DFT results

With r2SCAN molecular dynamics, we obtain for one impact of a neutral 25 eV Ar atom on amorphous SiO2 with 4.1 nm⁻² Si-CH3 (0° incidence, line of flight 1.54 Å from O located 3.2 Å under the top and 1.40 Å from O located 5.8 Å under the top, surface temperature 0 K, at the frame of greatest force on the projectile) (remark: one trajectory, not a mean; a learned potential made the glass) a force experienced by the projectile of 27.1 eV/Å, a projectile–nearest Si distance of 1.69 Å and an instantaneous penetration depth of the projectile from the topmost host atom (negative above it) of 4.65 Å.
With r2SCAN molecular dynamics, we obtain for one impact of a neutral 50 eV Ar atom on hydroxylated monoclinic HfO2(-111), with 2.3 terminal OH, 2.3 bridging OH and 2.3 H2O per nm² (straight down the normal, aimed 1.16 Å off the H atom sitting 0.2 Å above the top and 1.18 Å off the O atom sitting 0.3 Å below the top, slab at 0 K, at the point of strongest force on the projectile) (remark: one trajectory, not a mean) a force experienced by the projectile of 47.3 eV/Å, a projectile–nearest Hf distance of 1.69 Å and an instantaneous penetration depth of the projectile from the topmost host atom (negative above it) of 1.94 Å.
Calculations on one impact of a neutral 75 eV Ar atom on Si(100)-(2×1):Br with one Br per dimer Si atom (perpendicular incidence, target point 0.1 Å from the highest Si, line 0.77 Å from Br lying 2.1 Å above the top and 0.10 Å from Si lying at the top, substrate at 0 K, snapshot at the projectile's force maximum) with r2SCAN molecular dynamics (remark: one trajectory, not a mean) yield a force experienced by the projectile of 114.5 eV/Å, a projectile–nearest Br distance of 1.35 Å and an instantaneous penetration depth of the projectile from the topmost host atom (negative above it) of -2.93 Å.
Calculations on one impact of a neutral 50 eV Ar atom on clean (111) surface of copper (incidence angle 30° from the surface normal, impact parameters 0.44 and 1.77 Å to two top-layer Cu atoms, slab at 0 K, at peak force on the projectile) with r2SCAN molecular dynamics (remark: one trajectory, not a mean) yield a force experienced by the projectile of 117.0 eV/Å, a projectile–nearest Cu distance of 1.26 Å, an instantaneous penetration depth of the projectile from the topmost host atom (negative above it) of -1.15 Å and a kinetic energy E_kin of the bombarding particle of 15.40 eV.
With r2SCAN molecular dynamics, we obtain for one impact of a neutral 50 eV Ar atom on bare TiN(100) (incident at 55° from the normal, on a line that passes 1.89 Å from N at the top and 1.72 Å from Ti 0.2 Å below the top, slab at 0 K, at the moment of the greatest force on the projectile) (remark: one trajectory, not a mean) a force experienced by the projectile of 21.3 eV/Å, a projectile–nearest N distance of 1.53 Å, an instantaneous penetration depth of the projectile from the topmost host atom (negative above it) of -0.96 Å and a kinetic energy E_kin of the bombarding particle of 25.62 eV.